DFT results

NaCu2ScF8 (C2/m) by r2SCAN+U -> modulus of rigidity 29 GPa, E 74 GPa
monoclinic Ni2K3SbO6 (C2/m) by r2SCAN+rVV10 -> modulus of rigidity 65 GPa, E 165 GPa
Co8Sn (I4/mmm) by DFT-r2SCAN -> modulus of rigidity 84 GPa, E 219 GPa
trigonal Sc2CHF (P-3m1) by r2SCAN+rVV10 -> modulus of rigidity 77 GPa, E 187 GPa
tetragonal AuCa4LiSi2 (I4/mcm) by DFT-r2SCAN -> modulus of rigidity 25 GPa, E 65 GPa
tetragonal TcZrO4 (I4_1md) by DFT-r2SCAN -> modulus of rigidity 92 GPa, E 242 GPa
NaZnBi (P63mc) by r2SCAN+rVV10 -> modulus of rigidity 27 GPa, E 66 GPa
cubic Al2NiFe (Fm-3m) by DFT-r2SCAN -> modulus of rigidity 106 GPa, E 257 GPa
monoclinic Zr8C4N3 (C2/m) by DFT-r2SCAN -> modulus of rigidity 153 GPa, E 373 GPa
tetragonal SnV2Sc2Ge (I4mm) by DFT-r2SCAN -> modulus of rigidity 55 GPa, E 136 GPa
Ti4GeSi7 (I212121) by DFT-r2SCAN -> modulus of rigidity 118 GPa, E 279 GPa
Mg2ZnSeS2 (Cmc21) by DFT-r2SCAN -> modulus of rigidity 23 GPa, E 61 GPa
hexagonal CuKS (P6_3/mmc) by r2SCAN+rVV10 -> modulus of rigidity 31 GPa, E 78 GPa
trigonal Bi2GaAgNa2 (P3m1) by r2SCAN+rVV10 -> modulus of rigidity 15 GPa, E 40 GPa
monoclinic FeLaC2 (Cc) by DFT-r2SCAN -> modulus of rigidity 83 GPa, E 207 GPa
hexagonal MnZrLuB6 (P6mm) by DFT-r2SCAN -> modulus of rigidity 195 GPa, E 442 GPa
monoclinic TiLiO2 (C2/m) by DFT-PBEsol -> modulus of rigidity 117 GPa, E 286 GPa
rhombohedral BeB2O4 (R-3) by DFT-PBEsol -> modulus of rigidity 161 GPa, E 400 GPa
monoclinic Cu3BiFr2F11 (Pm) by r2SCAN+U -> modulus of rigidity 16 GPa, E 42 GPa
orthorhombic FeO(OH)·H2O (Cmc2_1) by r2SCAN+U+rVV10 -> modulus of rigidity 30 GPa, E 81 GPa
monoclinic Mo3O6H (P2_1/c) by DFT-r2SCAN -> modulus of rigidity 111 GPa, E 278 GPa
CaMn3O4 (Pmn21) by DFT-r2SCAN -> modulus of rigidity 20 GPa, E 57 GPa
trigonal Pd3HgTe4 (P-3m1) by r2SCAN+rVV10 -> modulus of rigidity 7 GPa, E 19 GPa
Nb6WBi (F4132) by DFT-r2SCAN -> modulus of rigidity 71 GPa, E 189 GPa
tetragonal Fe4Nb4TaGe4 (I4/m) by DFT-r2SCAN -> modulus of rigidity 72 GPa, E 191 GPa
La3Cr2N6 (I4/mmm) by DFT-PBEsol -> modulus of rigidity 83 GPa, E 216 GPa
tetragonal Al3Mn2Si2 (I4/mmm) by DFT-r2SCAN -> modulus of rigidity 102 GPa, E 254 GPa
monoclinic MgB2C4 (C2/c) by DFT-r2SCAN -> modulus of rigidity 107 GPa, E 263 GPa
orthorhombic Fe2Mn2Nb2Si5 (Ibam) by DFT-r2SCAN -> modulus of rigidity 106 GPa, E 263 GPa
monoclinic Ti2CdSe4 (C2/m) by DFT-r2SCAN -> modulus of rigidity 25 GPa, E 65 GPa
beta-V2O5 (P21/m) by r2SCAN+U+rVV10 -> modulus of rigidity 48 GPa, E 116 GPa
tetragonal Fe17K13O32 (I-4) by r2SCAN+U -> modulus of rigidity 23 GPa, E 61 GPa